DFT results

## SrInN (P4/nmm), (100) surface, 7.7 Å film
HSE06 results
remark: doubtful: this k-mesh is coarse for a metal
electron affinity χ: 3.08 eV

## rhombohedral copper iridium sulfide (CuIrS2) (#166), (11-20) surface plane, t_film = 14.3 Å
rev-vdW-DF2 results
electron affinity χ: 5.14 eV